First-principles data

Calculations on Mo substituting for Si at the Σ5 (310)[001] symmetric tilt grain boundary in fluorite CoSi2 (1.12 solute atoms per nm²) with PBEsol (remark: not checked against measurements; a lower structure may exist) yield a segregation energy relative to the equivalent site in bulk CoSi2 (negative if bound), most stable site of -0.82 eV.